First-principles data

[TASK on r2SCAN geometries] ZnO:Mo (P6₃mc) with [Mo] = 8.8×10²⁰ cm⁻³ (2.08% of Zn sites), neutral dopants in a periodic supercell, undoped r2SCAN lattice parameters, without SOC (remark: the same calculation in HSE06 missed its lab check; the Fermi level is uncertain): Fermi energy referenced to the VBM = 3.375 eV, shift of the absorption edge to higher energy = 1.487 eV
[DFT (PBEsol)] face-centered cubic Ag, substitutional rhodium impurity (Rh_Ag) (remark: this method missed its lab check): formation energy change ΔE_form for a -1.5% hydrostatic change in cell volume = -42 meV, formation energy change ΔE_form for a +1.5% hydrostatic change in cell volume = 42 meV, change in defect formation energy at -2% biaxial strain in the (111) plane = -29 meV, change in defect formation energy at +2% biaxial strain in the (111) plane = 101 meV, ΔE_f at -1% strain under uniaxial stress along [100] = -2 meV, ΔE_f at +1% strain under uniaxial stress along [100] = 6 meV
[r2SCAN+rVV10] wurtzite AlN with Mg on 4.17% of the cation sites and Ta on 2.08% of the cation sites, stress-free, one quasi-random Al45Mg2TaN48 cell: average QTAIM atomic charge of Al = 2.50 e, average QTAIM atomic charge of Mg = 1.69 e, average QTAIM atomic charge of Ta = 2.53 e, average QTAIM atomic charge of N = -2.47 e
[ωB97M-V//ωB97X-D3(BJ)] the gas-phase dissociative electron attachment e⁻ + RuI2(CO)4 → RuI(CO)4⁻ + I (remark: not checked against measurements): thermodynamic threshold energy at 0 K = -0.52 eV
[r2SCAN+rVV10] a free-standing (101) film of 8 cation layers cut from polar orthorhombic (Pca21) Hf0.5Zr0.5O2, polar axis c, Hf and Zr in alternate planes, with 1 × (F⁻ added on the positive face and H⁺ added on the negative face) per 37 Å² cell (remark: the same calculation in HSE06 missed its lab check; sensitive to the arrangement of H; the k-mesh can miss a band edge): ionisation energy from the bulk band edge (polarisation's positive face) = 6.99 eV, ionization energy from the bulk VBM at the negative polar surface = 6.15 eV
[r2SCAN meta-GGA] GaAs (space group F-43m), ordered alloy with S on 1 of 8 As sites, neutral Ga8As7S cell of symmetry F-43m, in tension along [111], other stresses relaxed: dilatation at 11.9% applied strain in tension = 7.6 %, dilatation at 12.5% applied strain in tension = 8.3 %, dilatation at 15% applied strain in tension = 10.3 %
[r2SCAN+rVV10] unpassivated β-Ga2O3 (010) surface, etch step HF(g) → F (on 1 Ga) + H (on 1 O) (HF splitting its H-F bond, starting over Ga and O), simulation cell of 1.37 nm² (remark: not checked against measurements; no saddle was found; the surface is metastable, as it has a lower form): activation energy relative to the start of the reaction path = 0.00 eV
[LAK on r2SCAN geometries] a-InGaZnO4 at a low density of 4.75 g/cm³, O atom (bonded to 2 In and 1 Ga; 1.91 Å from the defect) at interstitial H (charge -1; as a hydroxyl; nearest metals Ga at 2.3 Å, Zn at 2.4 Å, In at 2.6 Å, Zn at 2.9 Å and In at 3.0 Å) (remark: such values missed their lab check; a learned potential made the glass; metals trap two of the electrons, and in HSE06 such forms are almost never as stable as charge +1): ¹⁷O QCC (C_Q) = 4.44 MHz